RPBE//rev-vdW-DF2 gives the reaction Al(CH3CH(CH2)CH3)2(N(CH3)2)* → Al(CH3CH(CH2)CH3)(N(CH3)2)* + CH3CH(CH2)CH3* on Al-terminated D023-ZrAl3(110) (remark: no saddle was found on the path) a barrier along the proposed path, relative to the adsorbed reactant of 0.25 eV and a highest energy on the proposed pathway, relative to the vapour-phase reactant of -0.13 eV. r2SCAN+rVV10//rev-vdW-DF2 predicts that the reaction Si2Cl6* → 2 SiCl3* on Co/Si-terminated CoSi(100) precovered with 1.9 (EtCp) per nm² (1.56 nm² cell) (remark: the same calculation in rev-vdW-DF2 missed its lab check on clean surfaces' barriers; the barrier may be far too high, as the top wasn't joined to the reactant; no saddle, as the path falls straight to the products; the slab's lower magnetic state isn't used) has a barrier along the proposed path, relative to the adsorbed reactant of 1.06 eV and a highest energy on the proposed pathway, relative to the vapour-phase reactant of -0.43 eV. r2SCAN+rVV10//rev-vdW-DF2 gives the surface reaction Si3H8* → SiH3SiHSiH3* + H* over NiSi(111) (Ni/Si termination) at an iPr-dad coverage of 0.6 per nm² (1.54 nm² cell, iPr-dad: 1,4-diisopropyl-1,4-diazabutadiene) (remark: the same calculation in rev-vdW-DF2 missed its lab check on clean surfaces' barriers; an adsorbed state may be short-lived; getting through the layer probably has a higher barrier; no saddle, as the path falls straight to the products; the top lies below the separated reactants or products) a barrier along the proposed path, relative to the adsorbed reactant of -0.25 eV. RPBE//rev-vdW-DF2 gives Si2H6* → 2 SiH3* on Si-terminated CoSi2(111) with 6.3 CH2CHCH2/nm² preadsorbed (1.12 nm² of surface per periodic cell) (remark: the surface itself rearranges; the search may have missed a lower arrangement of the layer; no saddle, and the path may rise further; the reactant is unbound in this method, so this means little) a barrier along the proposed path, relative to the adsorbed reactant of 2.93 eV. optB88-vdW//rev-vdW-DF2 gives the reaction TiBr4* → TiBr3* + Br* on Al-terminated γ-TiAl(110) precovered with 3.7 CH3CH(CH2)CH3 per nm² (1.37 nm² of surface per periodic cell) (remark: the same calculation in rev-vdW-DF2 missed its lab check on clean surfaces' barriers; the surface itself rearranges; the program warned about an electronic state; an adsorbed state may be short-lived; the layer rearranges into a higher form than its reference, and a lower one may exist; may include a further rebuilding of the surface; getting through the layer probably has a higher barrier; no saddle, as the path falls straight to the products) a barrier along the proposed path, relative to the adsorbed reactant of 0.04 eV. rev-vdW-DF2 predicts that the reaction Al(N(CH3)2)2(EtCp)* → Al(N(CH3)2)2* + (EtCp)* on Al-terminated NiAl(100) (remark: this method missed its lab check; an adsorbate's ring lies on the surface, and has nearly left its metal; the barrier may be far too high, as the path may not begin at the reactant's lowest pose; an earlier saddle may be higher; no saddle was found on the path) has a barrier along the proposed path, relative to the adsorbed reactant of 0.52 eV. r2SCAN+rVV10//rev-vdW-DF2 gives the reaction Al(CH3CH(CH2)CH3)3I* → Al(CH3CH(CH2)CH3)2I* + CH3CH(CH2)CH3* on Al/Cu-terminated η2-CuAl(001) (axes b < c < a) (remark: the same calculation in rev-vdW-DF2 missed its lab check; no saddle was found on the path) a barrier along the proposed path, relative to the adsorbed reactant of 0.63 eV. rev-vdW-DF2 gives the reaction TaCp(NH)* → Ta(Cp)* + NH* on N-terminated ε-TaN(10-11) (remark: this method missed its lab check; no saddle was found on the path) a barrier along the proposed path, relative to the adsorbed reactant of 0.51 eV. rev-vdW-DF2 predicts that the reaction Al(C2H5)3* → Al(C2H5)2* + C2H5* on the Al/Co termination of CoAl(110) precovered by CH2CHCH2 at 2.2 per nm² (0.91 nm² of surface per periodic cell) (remark: this method missed its lab check on clean surfaces' barriers; an adsorbed state may be short-lived; no saddle, as the path falls straight to the products) has a barrier along the proposed path, relative to the adsorbed reactant of 0.11 eV. r2SCAN+rVV10//rev-vdW-DF2 predicts that Co(0001): cyclo[C(CH3)(NCH3)N(CH3)SiH]* → cyclo[C(CH3)(NCH3)N(CH3)Si]* + H* (remark: the same calculation in rev-vdW-DF2 missed its lab check; no saddle was found on the path; the top lies below the separated reactants or products) has a barrier along the proposed path, relative to the adsorbed reactant of -0.01 eV. r2SCAN+rVV10//rev-vdW-DF2 gives H transfer to the surface (Si2H6* → SiH3SiH2* + H*) on the Si-terminated NbSi2(10-12) slab with a preadsorbed Cl layer of 9.1 atoms nm⁻² (1.53 nm² of surface per periodic cell) (remark: the same calculation in rev-vdW-DF2 missed its lab check on clean surfaces' barriers; the surface itself rearranges; the layer rearranges into a lower form than its reference; an adsorbed state may be short-lived; it may split as it lands; the layer has a lower arrangement that the search missed; counts from the reactant's rearranged layer; the top may be too high, as its layer is in a higher form than the reactant's; the search may have missed a lower arrangement of the layer; may include a further rebuilding of the surface; the barrier may be far too high, as the top wasn't joined to the reactant; getting through the layer probably has a higher barrier; no saddle, as the path falls straight to the products) a barrier along the proposed path, relative to the adsorbed reactant of 1.04 eV. r2SCAN+rVV10//rev-vdW-DF2 predicts that the surface dissociation step CH3CH(CH2)O* + * → CH3CHCH2* + O* on Si/Ti-terminated Ti5Si3(0001) (remark: the same calculation in rev-vdW-DF2 missed its lab check; run without spin, with rev-vdW-DF2's change with spin added; the program warned about an electronic state; no saddle, as the path falls straight to the products) has a barrier along the proposed path, relative to the adsorbed reactant of 0.01 eV. optB88-vdW//rev-vdW-DF2 gives MoCl4(ads) → MoCl3(ads) + Cl(ads) on tetragonal MoSi2(112) (Si termination, Cl precoverage 8.1 nm⁻²) (1.24 nm² of surface per periodic cell) (remark: the same calculation in rev-vdW-DF2 missed its lab check on clean surfaces' barriers; the surface itself rearranges; the layer has a lower arrangement that the search missed; may include a further rebuilding of the surface; no saddle, and the path may rise further) a barrier along the proposed path, relative to the adsorbed reactant of 1.97 eV. optB88-vdW//rev-vdW-DF2 gives the reaction SiH3CH3* → SiH2CH3* + H* on Si-terminated TaSi2(10-12) precovered with 7.9 CH3O per nm² (1.53 nm² cell) (remark: the same calculation in rev-vdW-DF2 missed its lab check on clean surfaces' barriers; the surface itself rearranges; the layer rearranges into a lower form than its reference; an adsorbed state may be short-lived; it may split as it lands; the layer has a lower arrangement that the search missed; counts from the reactant's rearranged layer; the top may be too high, as its layer is in a higher form than the reactant's; the search may have missed a lower arrangement of the layer; may include a further rebuilding of the surface; the barrier may be far too high, as the top wasn't joined to the reactant; no saddle, as the path falls straight to the products) a barrier along the proposed path, relative to the adsorbed reactant of 0.66 eV. optB88-vdW//rev-vdW-DF2 predicts that the reaction Sc(Me-amd)3* → Sc(Me-amd)2* + Me-amd* on Al/Sc-terminated Al3Sc(111) precovered with 6.9 CH3 per nm² (2.03 nm² cell, Me-amd: N,N'-dimethylacetamidinate) (remark: the same calculation in rev-vdW-DF2 missed its lab check on clean surfaces' barriers; the layer rearranges into a higher form than its reference, and a lower one may exist; no saddle, and the path may rise further) has a barrier along the proposed path, relative to the adsorbed reactant of 1.28 eV and a highest energy on the proposed pathway, relative to the vapour-phase reactant of 0.04 eV. RPBE//rev-vdW-DF2 predicts that Ir(CH2CHCH2)3* → Ir(CH2CHCH2)2(CH2CHCH)* + H* on Ir(111) precovered with 5.0 O/nm² (1.61 nm² of surface per periodic cell) (remark: the barrier may be far too high, as the top wasn't joined to the reactant; the barrier may be too low, as DFT didn't follow the whole path; no saddle, as the path falls straight to the products; the reactant is unbound in this method, so this means little) has a barrier along the proposed path, relative to the adsorbed reactant of 1.12 eV.